DFT results

trigonal C1 N1 Nb2 Ta2 (P3m1), (0001) in-plane biaxial strain of -1% by hybrid DFT (HSE06) => electronic density of states near the Fermi level (within about 0.2 eV) 0.317 states/eV per atom, strain energy per atom 4.497 meV per atom, average in-plane stress (tensile positive) -5.502 GPa